Calculated properties

RPBE on rescaled rev-vdW-DF2 geometries run on As in place of one Si atom 0.5 Å below the Si-terminated tetragonal MoSi2(112) surface (remark: the same calculation in rev-vdW-DF2 missed its lab check on pure metals) finished: reaction energy of As-for-Si substitution by AsH3 gas, with 3/2 H2(g) and solid Si as by-products = -0.64 eV, solute segregation energy (zero at the corresponding site 4.4 Å deep, negative where this site is more stable) = -0.97 eV
HSE06 hybrid DFT run on alpha-quartz germanium dioxide, substitutional Mo impurity at the Ge site (remark: less sure for a partly filled d or f shell; the host's gap may be too narrow) finished: (2+/1+) CTL above the VBM = 2.70 eV, (2+/1+) CTL below the CBM = 3.15 eV, (1+/0) CTL above the VBM = 3.97 eV, donor ionization energy (1+/0) = 1.89 eV
r2SCAN on r2SCAN+rVV10 geometries run on amorphous SiO2 with 4.1 OH per nm², reacted SiF2 (inserted into a surface Si-O bond), coverage 0.69 per nm² (remark: one small patch, and a learned potential made the glass; the surface is metastable, as it has a lower form; other products may be lower) finished: adsorption-induced vacuum level shift ΔE_vac (relative to the surface without adsorbate) = 0.55 eV
r2SCAN+rVV10 run on otherwise H-terminated Si0.25Ge0.75(001)-(2×1), band of the rock of SiH3 bonded to Si (mixed with the motion of the slab's own bonds; 4 modes per cell) at the reacting site after the step Si2H6(g) → SiH3* + SiH3* (at the two atoms of one dimer (bare Si and bare Si)), A_cell = 2.5 nm² (remark: the product may have lower forms) finished: harmonic freq. (intensity-weighted avg.) = 516 cm⁻¹, harmonic vibrational frequency upon H-to-D isotopic substitution = 406 cm⁻¹